Calculated properties

Within DFT-PBEsol, Cs2PbSnBr2Cl4 (I4/mmm, no. 139) is found to have a heat of formation of -1.48 eV/atom.

Within DFT-PBEsol, CuNi3 (Pm-3m, no. 221) is found to have a heat of formation of 0.03 eV/atom.